| crystal | space group | functional | formation energy [eV per atom] |
|---|---|---|---|
| CsSrCl$_3$ | P4/mbm, tetragonal | PET-OMat-S+D3(BJ) (machine-learned potential) | -2.6 |